According to HSE06 on r²SCAN geometries, an In atom (bonded to 5 O; 3.53 Å from the defect) at an O vacancy holding one H (charge -1; as H on metal; the missing O was bonded to 1 Ga and 2 Zn; nearest metals Ga at 1.8 Å, Zn at 2.1 Å, Zn at 2.6 Å, In at 2.9 Å and Ga at 3.1 Å) in a-InGaZnO$_4$ at a low density of 5.53 g/cm³ (remark: such values missed their lab check, which had only other elements; a learned potential made the glass; the structure isn't a minimum in HSE06; it may ionize in a larger cell; metals trap two of the electrons, and in HSE06 such forms are almost never as stable as charge +1; includes a lasting rearrangement of the glass) has a quadrupole coupling C_Q of ¹¹⁵In of -238 MHz.